DFT results

an extra Co atom in phosphosilicate glass with one P to eight Si, mean over cells' lowest sites | r2SCAN (remark: not checked against measurements; the glass is a bond-switching model; charge or spin leaves the guest in some cells; an electronic state is unsure; inside a band) | transition level above valence band (+3/+2): -1.36 eV
NiCp(NO) adsorbed on Al/Ni-terminated NiAl(110) precovered with 3.0 (Cp) per nm², A = 1.64 nm² | rev-vdW-DF2 | longest C-C bond length within the adsorbate: 1.44 Å | Ni-N bond length within the adsorbate: 1.85 Å | N-O bond length within the adsorbate: 1.45 Å
gas-phase ligand exchange Ti(N(CH3)2)4 + Al(CH3)2Cl → Ti(N(CH3)2)3Cl + Al(N(CH3)2)(CH3)2 | ωB97M-V//ωB97X-D3(BJ) (remark: not checked against measurements; the saddle lies below the separated products; a lower saddle may exist) | activation enthalpy at 298 K (from separated reactants, singlet path): -77.0 kJ/mol
Mo2C (dimolybdenum carbide) (Pbcn), Ir incorporated on the C sublattice, chemical-potential range limited by precipitation of the pure elements or by vacancies forming spontaneously, without other compounds as competing phases | PBEsol on r²SCAN geometries (remark: not checked against measurements) | solution energy (Mo-rich, Ir from bulk Ir): 4.74 eV | solution energy (C-rich, Ir from bulk Ir): 5.34 eV
In-Ga-Zn oxide (amorphous, 2:3:1 metal atomic ratio), Ga atom (bonded to 4 O; 2.56 Å from the defect) at interstitial H (charge +1; as a hydroxyl; nearest metals Zn at 2.5 Å, Ga at 2.6 Å, In at 2.6 Å, In at 2.7 Å and In at 2.7 Å) | r2SCAN (remark: not checked against measurements; a learned potential made the glass; without the cell's charged background, about 0.2 eV higher per unit of positive charge; with the core hole its sign may differ) | initial-state Ga 1s binding-energy shift (relative to its element's mean in the defect-free film): -0.52 eV | initial-state Ga 1s binding-energy shift (relative to the same atom without the defect): 0.15 eV
monoclinic zirconium dioxide (P21/c), As incorporated on the O sublattice, 4-fold Zr-coordinated O site, mean distance 2.21 Å, total magnetic moment 0 μB for q = +5 and 1 μB for q = +4, metastable configuration for q = +5 | HSE06 (remark: it has rearranged away from the named sites; one charge is never the lowest (negative U); an unsure charge correction) | mass-weighted displacement ΔQ between the charge states (+5/+4): 7.33 amu^½ Å | largest displacement of an atom between the charge states (+5/+4): 0.60 Å
amorphous Ga2O3, O atom (bonded to 3 Ga; 2.43 Å from the defect) at an O vacancy holding two H (charge +2; as one H on metal and a hydroxyl; the missing O was bonded to 3 Ga; nearest metals Ga at 1.9 Å, Ga at 2.3 Å, Ga at 2.5 Å, Ga at 2.7 Å and Ga at 2.9 Å) | r2SCAN (remark: not checked against measurements; a learned potential made the glass; without the cell's charged background, about 0.2 eV higher per unit of positive charge; with the core hole its sign may differ) | initial-state O 1s binding-energy shift (relative to its element's mean in the defect-free film): 0.51 eV | initial-state O 1s binding-energy shift (relative to the same atom without the defect): 0.68 eV
amorphous GaZnO_x (Ga/Zn = 1/2), Ga atom (with a share of the trapped electrons; neighbours O at 1.87, 1.91 and 1.98 Å; nearest metal Zn at 2.37 Å; 2.91 Å from the defect) at interstitial H (charge -1; as a hydroxyl; nearest metals Zn at 2.3 Å, Zn at 2.4 Å, Zn at 2.4 Å, Zn at 2.7 Å and Ga at 2.9 Å) | LAK on r²SCAN geometries (remark: such values missed their lab check; a learned potential made the glass; it may ionize in a larger cell; metals trap two of the electrons, and in HSE06 such forms are almost never as stable as charge +1; includes a lasting rearrangement of the glass) | quadrupole coupling C_Q of ⁷¹Ga: 16.4 MHz | field-gradient asymmetry η: 0.80
SiH3N(CH3)2 adsorbed on Si-terminated tetragonal MoSi2(112) precovered with 19.4 Mo per nm², 1.24 nm² cell | rev-vdW-DF2 (remark: the surface itself rearranges; the layer rearranges into a lower form than its reference; an adsorbed state may be short-lived; it may split as it lands) | shortest bond from adsorbate N to surface Mo: 2.19 Å | shortest bond from adsorbate Si to surface Mo: 2.68 Å | shortest bond from adsorbate H to surface Mo: 1.81 Å | C-N bond length within the adsorbate: 1.48 Å | N-Si bond length within the adsorbate: 1.89 Å | longest Si-H bond length within the adsorbate: 1.79 Å
initially bare Au(100), after adsorbing 0.7 H per nm², reaction H(g) → H(surface), 1.34 nm² cell | RPBE//r²SCAN+rVV10 (remark: r2SCAN+rVV10 missed its lab check) | mean reaction energy (from zero up to this coverage): -2.02 eV
Si0.5Ge0.5(100) fully covered by OH–Si–Ge–H dimers, with the adsorbates on alternating sides of the row, etch step (*GeH)(*Si)2Si(OH) + HF(g) + HF(g) → (*GeH)(*Si)SiF(OH) + *SiH + HF(g) (HF breaking the Si-Si back bond, with a second HF as the proton's relay), initial coordination shell of Si: O at 1.66 Å, two Si at 2.35 and 2.36 Å, Ge at 2.47 Å, rupture of the 2.35 Å bond, supercell area 1.22 nm² | HSE06-D3(BJ)//r²SCAN+rVV10 (remark: not checked against measurements; one random arrangement of the alloy) | co-adsorption energy of both molecules before reaction (negative if bound): -1.31 eV | reaction energy (from the separated reactants to the separated products): -0.46 eV | reaction energy (from the separated reactants to the separated products, at the best site found): -0.84 eV | reaction energy (from the separated reactants to the adsorbed products, before desorption): -0.94 eV
amorphous GaZnO_x (Ga/Zn = 1/5), O atom (bonded to 2 Ga and 1 Zn; 3.02 Å from the defect) at an O vacancy (charge 0; the missing O was bonded to 2 Ga and 1 Zn; nearest metals Ga at 1.6 Å, Ga at 1.8 Å, Zn at 2.5 Å, Zn at 3.0 Å and Zn at 3.4 Å) | LAK on r²SCAN geometries (remark: such values missed their lab check; a learned potential made the glass; the sign means little, as η is near 1) | quadrupole coupling C_Q of ¹⁷O: 4.18 MHz